r²SCAN predicts that L12 CrNi3 has a lattice parameter a of 3.526 angstrom.
GGA-PBEsol gives the point defect Ni_{Cu} in Ti3CuAl2 (P2/m, #10) (sublattice concentration 1/4) an average DOS within approximately ±0.4 eV of the Fermi level of 0.986 states/eV per atom.
HSE gives double hexagonal close-packed iron monohydride(11-20) (6.5 Å thick film) (remark: doubtful: it includes the strain energy of another functional's geometry) a γ_surf of 1.35 J/m2.
HSEsol gives BaPd2Al5(100) (Immm, #71) (10.4 Å thick film) a WF of 3.89 eV.